Simulation summary

With DFT-r2SCAN, we obtain for the Mg2PdAl (0001) surface (P63/mmc) (4.3 Å film) (remark: doubtful) a work function φ of 2.60 eV.
Calculations on Sn substituting for B (site 1 of 2) in MnB4O7 (Cmcm) (1 in 16) with DFT-HSE06 yield a theoretical largest Eg near the Fermi energy of 2.158 eV, a theoretical energy of the lowest unoccupied state relative to the highest occupied state of 1.748 eV, a total magnetic moment per cell of 19 μB and a largest on-site spin moment of 4.614 μB.
Calculations on substitutional Co on the Pt site in HfPtNi4 (F-43m) (1 in 4) with DFT-PBEsol (remark: doubtful) yield a D(E) averaged from about 0.4 eV below to about 0.4 eV above EF of 1.172 states/eV per atom.
Calculations on BaAgCuAs2 (P4/nmm) with DFT-HSE06 yield an average volume per atom of 21.5 Å³/atom.
With r²SCAN+SOC, we obtain for the (110) surface of RhPd5 (P4/mmm) (7.7 Å film) a work function φ of 5.09 eV.
With mBEEF, we obtain for the BaMgAu2Al2 (11-20) surface (P-3m1) (9.0 Å film) a theoretical bandgap of 0.00 eV.
With SG4, we obtain for the (100) surface of MgCu5 (C2/m) (11.6 Å film) a work function φ of 4.25 eV.
With DFT-r2SCAN, we obtain for the (11-20) surface of Cu3Al4 (R-3m) (7.0 Å film) a surface formation energy of 1.22 J/m2.
Calculations on the CsI2Br (001) surface (Pnma) (14.5 Å film) with DFT-PBEsol yield an electron affinity (EA) of 4.03 eV.
Calculations on MoRu6Al5 (Immm) with DFT-PBEsol yield a D(E) averaged from about 0.4 eV below to about 0.4 eV above EF of 0.543 states/eV per atom, a modulus of rigidity (Hill average) of 116.8 GPa, a Hill-averaged Young's modulus of 300.8 GPa, a Poisson's ratio (Hill) of 0.288, a longitudinal sound velocity vl (polycrystalline) of 6.733 km/s and a transverse wave speed cT in a polycrystalline solid of 3.676 km/s.
With MEAM (force field), we obtain for MnFe3Ni (I4mm) an average volume per atom of 11.8 Å³/atom.
With DFT-r2SCAN, we obtain for substitutional Ni on the Cu site (next to 6 Cu and 6 Ti) in TiCuAl2 (R-3m) (1 in 8) (remark: doubtful: the average over energy may be far from the value at the Fermi level itself, and can even change the other way) a D(E) averaged from about 0.4 eV below to about 0.4 eV above EF of 0.691 states/eV per atom.
Calculations on the Fe2Co (11-20) surface (P-3m1) (7.9 Å film) with DFT-PBEsol yield a surface formation energy of 2.80 J/m2.
Calculations on Al substituting for Pd (11-fold site) in Pd2Si (P-62m) (8.33% Al) with HISS yield a D(E) averaged from about 0.4 eV below to about 0.4 eV above EF of 0.183 states/eV per atom.
With TPSS, we obtain for ZrNb3Ti2Ge4 (Amm2) a D(E) averaged from about 0.4 eV below to about 0.4 eV above EF of 0.450 states/eV per atom.
Calculations on the HfMoGe (100) surface (Pnma) (7.0 Å film) with HSE12s yield a theoretical bandgap of 0.00 eV.
Calculations on Ga2PAs (Pca21) with DFT-HSE06 yield an average volume per atom of 19.9 Å³/atom.
Calculations on Sc4Cu3AuGa4 (Pm) with DFT-r2SCAN yield a mean nearest-neighbour (NN) distance of copper for a coordination number of 10 of 2.777 Å and a mean nearest-neighbour (NN) distance of gold for a coordination number of 10 of 2.827 Å.
With DFT-HSE06, we obtain for the (110) surface of TiRuRhZn (F-43m) (8.5 Å film) a theoretical bandgap of 0.00 eV.
With HISS, we obtain for the MoCoP (100) surface (Pnma) (11.5 Å film) (remark: doubtful: it includes the strain energy of another functional's geometry) a surface formation energy of 3.60 J/m2.
Measurements on Na2MoO4 (Fd-3m) find an optical gap of 4.57 eV (absorption edge from [F(R)hv]^2 plot, UV-Vis diffuse reflectance). With RS-DDH, we obtain for Na2MoO4 (Fddd) a theoretical largest Eg near the Fermi energy of 7.748 eV and a theoretical energy of the lowest unoccupied state relative to the highest occupied state of 7.748 eV.
With TM, we obtain for the neutral La self-interstitial in La3Ir4P4 (Immm) (33-atom cell, from the pure elements) (remark: doubtful: it includes the strain energy of another functional's geometry) a formation energy of 3.94 eV.
Calculations on a neutral vacancy on the Sb sublattice in ScSbTe (I4/mmm) (30-atom cell, from the pure elements) with DFT (LDA) (remark: doubtful: it includes the strain energy of another functional's geometry) yield a formation energy of -0.29 eV.
With r²SCAN+rVV10, we obtain for a neutral N vacancy (next to 4 Ta) in Ta3NbC2N2 (P3m1) (32-atom cell, from the pure elements) (remark: doubtful: it includes the strain energy of another functional's geometry) a formation energy of 2.33 eV.
Calculations on neutral antisite Pd on the Ag sublattice in Pt5PdAg2 (C2/m) (32-atom cell) with DFT-r2SCAN yield an average outward displacement of the defect's nearest neighbors of -0.015 Å and a largest displacement magnitude among host-lattice atoms of 0.032 Å.
Calculations on substitutional Cu on the Hg site (site 1 of 2) in Hg3ZnTe4 (I-42m) (1 in 12) with DFT-PBEsol yield a substitutional energy of 0.50 eV.
With DFT-PBEsol, we obtain for substitutional Te on the Cl site in Cs2SnCl4Br2 (I4/mmm) (1 in 16) a total magnetic moment per cell of 1 μB and a largest on-site spin moment of 0.476 μB.
Calculations on the neutral Pt self-interstitial in Mg12PtIn3 (P4/mmm) (32-atom cell, from the pure elements) with DFT-HSE06 (remark: doubtful: it includes the strain energy of another functional's geometry) yield a formation energy of -0.81 eV.
With DFT-PBEsol, we obtain for Ca3Pt4Si2 (C2/m) a D(E) averaged from about 0.2 eV below to about 0.2 eV above EF of 0.509 states/eV per atom, a modulus of rigidity (Hill average) of 30.92 GPa, a Hill-averaged Young's modulus of 83.98 GPa, a Poisson's ratio (Hill) of 0.358, a longitudinal sound velocity vl (polycrystalline) of 3.924 km/s and a transverse wave speed cT in a polycrystalline solid of 1.845 km/s.
With DFT-HSE06, we obtain for substitutional Ge on the Al site (5-fold site) in BaZnAl3 (I4mm) (1 in 15) a D(E) averaged from about 0.4 eV below to about 0.4 eV above EF of 0.258 states/eV per atom.
Calculations on Y3AgZn2 (P4/mmm) with r²SCAN+rVV10 yield a D(E) averaged from about 0.4 eV below to about 0.4 eV above EF of 0.722 states/eV per atom.
With DFT-HSE06, we obtain for ZrIrP (P-62m) a theoretical bandgap of 0.00 eV.